DFT results

With ωB97M-V//r2SCAN+rVV10 with a CCSD(T) cluster correction, we obtain for the reaction OH* + toluidine → C7H8N* + H2O (toluidine = p-toluidine) on amorphous SiO2 with 4.1 OH per nm² (1.45 nm² cell) (remark: r2SCAN+rVV10 missed its lab check on barriers; one patch of a glass that a learned potential made; the slab has a lower form) an ETS relative to the separated reactants of 0.70 eV.
With optB88-vdW//r2SCAN+rVV10, we obtain for the reaction Hf(NMe2)4 → C8H23HfN4* + H* (by C-H scission; Hf(NMe2)4 = tetrakis(dimethylamido)hafnium) at a full inhibitor layer of ethanol (bound by EtOH → C2H5O* + ½ H2; 5.9 per nm²), less one molecule per cell, on bare Mo(110) (1.54 nm² cell) (remark: not checked against measurements; the reference layer relaxed to a lower form) an ETS relative to the separated reactants of 0.57 eV, a transition-state energy relative to the adsorbed state of 1.41 eV, a ΔETS = ETS(with inhibitor) − ETS(without inhibitor), best site on each surface of 3.34 eV and an energy change of reaction from isolated reactants to adsorbed products of -0.43 eV.